Calculated properties

PdBiSb (010) in P-1 (10.9 Å film) was studied in DFT (PBE), where its work function equals 4.3 eV.
The (11-20) surface of CuPt-ordered InGaSb2 in R3m (4.5 Å film) was studied in DFT (PBEsol), where its surface energy equals 0.4 J/m².